| formula | symmetry | functional | enthalpy of formation [eV atom⁻¹] |
|---|---|---|---|
| CdCrO3(SO4) | P-1 | r2SCAN meta-GGA | -1.6 |
| Ba2EuI6 | R-3 | DFT (PBE) | -1.7 |
| Li8SnAs | R-3m | DFT (PBE) | -0.4 |
| Mg2SnSiP4 | Pm | r2SCANh | -0.4 |